We ran r2SCAN+rVV10 on the reaction N-H* + N-Hf(NEtMe)3* → (N)2Hf(NEtMe)2* + HNEtMe (later ligand exchange; following N-H* + Hf(NEtMe)4 → N-Hf(NEtMe)3* + HNEtMe; the grafted Hf is bonded to one NH and one NH2 of the surface) on β-Si3N4(0001) substrate with reactive-site densities of 6.0 NH2/nm² and 6.0 NH/nm² (cell cross-section 1.50 nm² parallel to the surface) and found that its ZPE correction to Ea is -0.12 eV and its ZPE correction to the reaction energy, with separated products as the final state is -0.02 eV.

We ran r2SCAN+rVV10 on the reaction Si3H8(g) → Si2H5* + SiH3* (dissociative adsorption) at two neighbouring rebonded atoms at a step's foot (bare Si and bare Si) on otherwise hydrogen-terminated Si(001) 2x1 surface with rebonded SB-type steps (cell cross-section 4.73 nm² parallel to the surface) and found that its ΔE_ZPE of the intrinsic activation barrier (adsorbed state → TS) is -0.02 eV, its zero-point vibrational energy (ZPVE) correction to the TS energy, relative to the separated reactants is -0.01 eV, its ΔZPE_ads before reaction is 0.01 eV and its ΔE_ZPE of the product state, referenced to the separated reactants is 0.05 eV.

We ran r2SCAN+rVV10 on the reaction SiH4(g) → SiH3* + H* (dissociative adsorption) at the two atoms of one dimer (bare Ge and bare Ge) on clean Si(001)-2×1 terminated by a monolayer of Ge (cell cross-section 2.36 nm² parallel to the surface) and found that its ΔE_ZPE of the intrinsic activation barrier (adsorbed state → TS) is -0.04 eV, its zero-point vibrational energy (ZPVE) correction to the TS energy, relative to the separated reactants is -0.01 eV, its ΔZPE_ads before reaction is 0.03 eV and its ΔE_ZPE of the product state, referenced to the separated reactants is 0.04 eV.

When the etch step (*O)3Si(OH) + HF(g) + H2O(g) → (*O)3SiF + H2O(g) + H2O(g) (HF replacing OH, with H2O as the proton's relay) on a-SiO2 surface, OH coverage 4.1 nm⁻² (Si site with initial Si–O bond lengths of 1.59, 1.61, 1.64 and 1.65 Å, cell area 1.45 nm²) is calculated with r2SCAN+rVV10 (remark: one patch of a glass that a learned potential made; one site of one small amorphous model; the surface is metastable, as it has a lower form), the change in zero-point energy from the adsorbed state to the transition state is -0.03 eV, the ZPE correction to ETS (referenced to separated reactants) is 0.15 eV, the zero-point contribution to E_coads of both molecules before reaction is 0.18 eV and the ΔE_ZPE for the reaction, from isolated reactants to isolated products is 0.00 eV.

When the reaction H* + H* → H2(g) (recombinative desorption; both atoms leave one Ge atom) with both atoms from the first of two neighbouring top atoms that aren't dimerised (GeH-H and SnH-H) on hydrogen-terminated Ge(001)-2×1 surface (cell cross-section 2.56 nm² parallel to the surface) is calculated with r2SCAN+rVV10, the ZPE correction to Ea is -0.11 eV and the ZPE correction to the reaction energy, with separated products as the final state is -0.13 eV.

We ran r2SCAN+rVV10 on the reaction PH3(g) → PH2* + H* (dissociative adsorption; PH2 goes to the Si atom and H to the C atom) at an atom of a step's edge and the lower terrace's nearest (bare Si and bare C) on otherwise H-terminated 4H-SiC(000-1) with bilayer steps (cell cross-section 2.62 nm² parallel to the surface) and found that its ΔE_ZPE of the intrinsic activation barrier (adsorbed state → TS) is -0.05 eV, its zero-point vibrational energy (ZPVE) correction to the TS energy, relative to the separated reactants is 0.08 eV, its ΔZPE_ads before reaction is 0.13 eV and its ΔE_ZPE of the product state, referenced to the separated reactants is 0.17 eV.

When the ligand transfer F* + Al(CH3)3 → CH3* + AlF(CH3)2, which hands CH3 to a top Al atom (originally bonded to 5 F) on a-AlF3 (simulation cell with a 1.39 nm² cross-section parallel to the surface) is calculated with r2SCAN+rVV10 (remark: one site of one small amorphous model), the change in zero-point energy from the adsorbed state to the transition state is -0.03 eV, the ZPE correction to ETS (referenced to separated reactants) is 0.06 eV, the zero-point energy correction to the pre-reaction adsorption energy is 0.09 eV and the ΔE_ZPE for the reaction, from isolated reactants to isolated products is 0.01 eV.

We ran r2SCAN+rVV10 on the reaction WF5* → WF4* + F* (further dissociation; following WF6 → WF5* + F*; the grafted W is bonded to three Ir of the surface) on bare Ir(111) (1.02 nm² cell) and found that its ΔZPE‡ from the initial state of the path is 0.00 eV and its change in zero-point energy on reaction is 0.01 eV.

We ran r2SCAN+rVV10 on the reaction PH3(g) → PH2* + H* (dissociative adsorption) at two atoms of one trimer (bare As and bare As) on (2×2) reconstruction of clean GaAs(111)B (cell cross-section 1.66 nm² parallel to the surface) and found that its ΔE_ZPE of the intrinsic activation barrier (adsorbed state → TS) is -0.02 eV, its zero-point vibrational energy (ZPVE) correction to the TS energy, relative to the separated reactants is 0.02 eV, its ΔZPE_ads before reaction is 0.04 eV and its ΔE_ZPE of the product state, referenced to the separated reactants is 0.03 eV.

When the reaction SiMe3(NMe2) → SiMe3* + NMe2* (dissociative adsorption) on α-Al2O3(0001) with no adsorbates (cell cross-section 1.37 nm² parallel to the surface) is calculated with r2SCAN+rVV10, the ΔE_ZPE of the intrinsic activation barrier (adsorbed state → TS) is -0.05 eV, the zero-point vibrational energy (ZPVE) correction to the TS energy, relative to the separated reactants is -0.04 eV, the ΔZPE_ads before reaction is 0.01 eV and the ΔE_ZPE of the product state, referenced to the separated reactants is -0.02 eV.

When the reaction O-HfBr3* + H2O → O-HfBr2(OH)* + HBr (co-reactant's ligand exchange; following O-H* + HfBr4 → O-HfBr3* + HBr; the grafted Hf is bonded to two O and one OH of the surface) on hydroxylated (-111) surface of monoclinic HfO2, bearing 2.3 terminal and 2.3 bridging OH groups per square nanometre (cell cross-section 1.31 nm² parallel to the surface) is calculated with r2SCAN+rVV10 (remark: other bonds change too), the ΔE_ZPE of the intrinsic activation barrier (adsorbed state → TS) is -0.05 eV, the zero-point vibrational energy (ZPVE) correction to the TS energy, relative to the separated reactants is 0.05 eV and the change in zero-point energy from the separated reactants to the separated products is -0.09 eV.